Compound; Symmetry; Case; Theory; Result
HfS2.25Se0.75; P21/m; randomly mixed alloy; r2SCAN+rVV10; "avg. NN spacing (Hf–Se) 2.73 Å; avg. NN spacing (Hf–S) 2.66 Å; mean nearest-neighbour Se–Se distance 2.35 Å; avg. NN spacing (Se–S) 2.22 Å; mean nearest-neighbour S–S distance 2.08 Å"
Cu2CdSiSe2S2; Pmn21; random alloy; r²SCAN; "avg. NN spacing (Cu–Se) 2.43 Å; avg. NN spacing (Cu–S) 2.30 Å; avg. NN spacing (Cd–Se) 2.65 Å; avg. NN spacing (Cd–S) 2.57 Å; avg. NN spacing (Si–Se) 2.29 Å; avg. NN spacing (Si–S) 2.16 Å"
SrAl0.4Ga3.6O7; C2/c; randomly mixed alloy; r²SCAN; "avg. NN spacing (Ga–O) 1.84 Å; avg. NN spacing (Al–O) 1.77 Å"
Ni1.833Zn1.167V2O8; Cmce; random alloy; r2SCAN+U; "avg. NN spacing (Ni–O) 2.06 Å; avg. NN spacing (Zn–O) 2.09 Å"
Ru0.062Zr0.938O2; P21/c; randomly mixed alloy; r²SCAN; "avg. NN spacing (Zr–O) 2.16 Å; avg. NN spacing (Ru–O) 2.15 Å"
Mg0.244Ge0.756Te; R3m; randomly mixed alloy; r2SCAN+rVV10; "avg. NN spacing (Ge–Te) 3.01 Å; avg. NN spacing (Mg–Te) 2.99 Å"
Co2Fe0.25Mn0.75Al; Fm-3m; randomly mixed alloy; r²SCAN; "avg. NN spacing (Co–Fe) 2.44 Å; avg. NN spacing (Co–Mn) 2.46 Å"
GeS1.25Se0.75; Fdd2; randomly mixed alloy; r2SCAN+rVV10; "avg. NN spacing (Ge–Se) 2.36 Å; avg. NN spacing (Ge–S) 2.23 Å"
MnNi0.5Pd0.5; P4/mmm; randomly mixed alloy; r²SCAN; "avg. NN spacing (Mn–Pd) 2.66 Å; avg. NN spacing (Mn–Ni) 2.61 Å; mean nearest-neighbour Pd–Pd distance 2.77 Å; avg. NN spacing (Pd–Ni) 2.73 Å; mean nearest-neighbour Ni–Ni distance 2.69 Å"
Cu3V0.5As1.5O8; P-1; randomly mixed alloy; r²SCAN; "avg. NN spacing (V–O) 1.72 Å; avg. NN spacing (As–O) 1.70 Å"
Ca4BiPO; I4/mmm; randomly mixed alloy; r2SCAN+rVV10; "avg. NN spacing (Ca–Bi) 3.28 Å; avg. NN spacing (Ca–P) 3.14 Å"
Sc2Te0.75Se2.25; Fddd; randomly mixed alloy; r2SCAN+rVV10; "avg. NN spacing (Sc–Te) 2.88 Å; avg. NN spacing (Sc–Se) 2.71 Å"
Sr0.5Ba0.5MoO4; I41/a; randomly mixed alloy; r²SCAN; "avg. NN spacing (Ba–O) 2.74 Å; avg. NN spacing (Sr–O) 2.63 Å"
Cu2Cd0.5Zn0.5GeTe4; I-42m; randomly mixed alloy; r2SCAN+rVV10; "avg. NN spacing (Cd–Te) 2.82 Å; avg. NN spacing (Zn–Te) 2.66 Å"
BaSn0.905Zr0.095O3; Pm-3m; randomly mixed alloy; r²SCAN; "avg. NN spacing (Zr–O) 2.09 Å; avg. NN spacing (Sn–O) 2.07 Å"
Ni3Si0.25Sn0.75; Pm-3m; randomly mixed alloy; r²SCAN; "avg. NN spacing (Ni–Si) 2.50 Å; avg. NN spacing (Ni–Sn) 2.60 Å"
Sc2Ge1.5Si0.5O7; C2/m; randomly mixed alloy; r²SCAN; "avg. NN spacing (Ge–O) 1.75 Å; avg. NN spacing (Si–O) 1.63 Å"
SrMg2SbAs; P-3m1; randomly mixed alloy; r2SCAN+rVV10; "avg. NN spacing (Mg–Sb) 2.84 Å; avg. NN spacing (Mg–As) 2.71 Å"
Lu2RuSnO7; Fd-3m; randomly mixed alloy; r²SCAN; "avg. NN spacing (Ru–O) 2.00 Å; avg. NN spacing (Sn–O) 2.04 Å"
ZrS1.519Te0.481; P-3m1; randomly mixed alloy; r2SCAN+rVV10; "avg. NN spacing (Zr–Te) 2.90 Å; avg. NN spacing (Zr–S) 2.57 Å"
Zr0.125Hf0.875SiO4; I41/amd; randomly mixed alloy; r²SCAN; "avg. NN spacing (Hf–O) 2.19 Å; avg. NN spacing (Zr–O) 2.20 Å"
Y0.125Gd0.875TaO4; C2/c; randomly mixed alloy; r²SCAN; "avg. NN spacing (Gd–O) 2.40 Å; avg. NN spacing (Y–O) 2.37 Å"
Al0.255Ga0.745As; F-43m; randomly mixed alloy; r²SCAN; "avg. NN spacing (Ga–As) 2.46 Å; avg. NN spacing (Al–As) 2.46 Å"
Ba2Mn0.25Zn0.75ReO6; Fm-3m; randomly mixed alloy; r2SCAN+U; "avg. NN spacing (Mn–O) 2.16 Å; avg. NN spacing (Zn–O) 2.13 Å"